Simulation summary

LAK run on NbSiC2 (R3m, no. 160) (remark: doubtful: it includes the strain energy of another functional's geometry) finished: formation energy = 0.06 eV per atom
PET-OMat-S (machine-learned potential) run on Nb4VCN4 (P-6m2, no. 187) finished: formation energy = -0.95 eV per atom
PET-OMAD-S (machine-learned potential) run on Y6P3TeS2 (C2/m, no. 12) finished: formation energy = -1.84 eV per atom
PET-OMAD-S (machine-learned potential) run on SrCaMgAsP (Cmc2_1, no. 36) finished: formation energy = -1.10 eV per atom
PET-MAD-S 1.6 (machine-learned potential) run on TlPbGaCl6 (P3, no. 143) finished: formation energy = -1.32 eV per atom
DFT-r2SCAN run on InGa3P3As (R3m) finished: formation energy = -0.43 eV per atom
optB88-vdW run on LiMg3La2Pd4 (C222, no. 21) finished: formation energy = -0.69 eV per atom
DFT-r2SCAN run on CoCuAl (P4/nmm, no. 129) finished: formation energy = -0.25 eV per atom
r²SCAN+rVV10 run on TaNbCo (Fmmm, no. 69) finished: formation energy = -0.15 eV per atom
DFT-HSE06 run on MoRh2 (Cmcm) finished: formation energy = -0.30 eV per atom
DFT-HSE06 run on La3Y3InGa2Ge3 (C2, no. 5) finished: formation energy = -0.83 eV per atom
MACE-MPA-0 (machine-learned potential) run on Sc2MoZn (P4/mmm, no. 123) finished: formation energy = -0.07 eV per atom
r²SCAN+SOC run on Pt2PdSi (Fmmm, no. 69) finished: formation energy = -0.50 eV per atom
r²SCAN+rVV10 run on IrSF (P3m1) finished: formation energy = -1.02 eV per atom
WC run on Ba2LaBiO6 (R-3, no. 148) finished: formation energy = -2.49 eV per atom
DFT-PBEsol run on SnSi4GeC4 (Cm) finished: formation energy = 0.18 eV per atom
r²SCAN+D3(BJ) run on InGaSSe (R3m, no. 160) finished: formation energy = -0.70 eV per atom
OFR2 run on Ca2PtIn (P4/mmm, no. 123) finished: formation energy = -0.67 eV per atom
DFT-HSE06 run on Ba2MnZn2As2O2 (I4/mmm) finished: formation energy = -1.49 eV per atom
r²SCAN+SOC run on ZrTa2CN2 (I4mm, no. 107) (remark: doubtful: it includes the strain energy of another functional's geometry) finished: formation energy = -1.21 eV per atom
HSE06+D3(BJ) run on Ta2MoVS8 (Pmm2) finished: formation energy = -1.20 eV per atom
DFT-PBEsol run on NbCo2Ni (P4/mmm, no. 123) finished: formation energy = -0.25 eV per atom
DFT-PBEsol run on RbRhTe2 (R-3m, no. 166) finished: formation energy = -0.60 eV per atom
PET-OMAD-S (machine-learned potential) run on HfSi4C3Ge2 (Cm, no. 8) finished: formation energy = 0.11 eV per atom
DFT-HSE06 run on Sr2Au2AsPO8 (Amm2) finished: formation energy = -1.81 eV per atom
DFT (LDA) run on V2NbSb (Ama2) (remark: doubtful: it includes the strain energy of another functional's geometry) finished: formation energy = -0.19 eV per atom
PBEsol+D3 run on Ba2Zn2SiAl (P-6m2, no. 187) finished: formation energy = -0.23 eV per atom
PET-MAD-S 1.6 (machine-learned potential) run on In3P2Sb (Imm2, no. 44) finished: formation energy = -0.30 eV per atom
mBEEF run on lithium hexafluorogermanate (Li2GeF6) (P-31m, no. 162) (remark: doubtful: it includes the strain energy of another functional's geometry) finished: formation energy = -2.94 eV per atom
DFT (LDA) run on SrYAgTe3 (Cmcm, no. 63) (remark: doubtful: it includes the strain energy of another functional's geometry) finished: formation energy = -1.20 eV per atom
DFT-HSE06 run on CoNiW2P4 (P-3m1, no. 164) finished: formation energy = -0.52 eV per atom
LAK run on SbGa2NAs2 (Imm2, no. 44) (remark: doubtful: it includes the strain energy of another functional's geometry) finished: formation energy = 0.08 eV per atom